Calculated properties

According to transition-state theory on CCSD(T)//PBE0-D3(BJ), the gas-phase reaction WOF4 + NH3 → WOF3(NH2) + HF (remark: not checked against measurements; the barrier from the reactants' complex may be much higher) has a log10 of the rate per molecule in s⁻¹ under 100 Pa of the co-reactant (200 °C) of -5.4, a log10 of the rate per molecule in s⁻¹ under 100 Pa of the co-reactant (300 °C) of -4.0 and a log10 of the rate per molecule in s⁻¹ under 100 Pa of the co-reactant (400 °C) of -2.9.

According to DFT-PBEsol, defective SrHfO3 in the perovskite structure with 1 Sr vacancy and 2 Hf-site Nb per 8 f.u. (most favorable arrangement found, cell and ions relaxed, space group P1, referred to pseudo-cubic axes a ≤ b ≤ c) (remark: not checked against measurements; includes local shifts around the defects) has a mean polar displacement of Hf along a of 0.005 Å, a mean polar displacement of Hf along b of 0.006 Å and a mean polar displacement of Hf along c of 0.022 Å.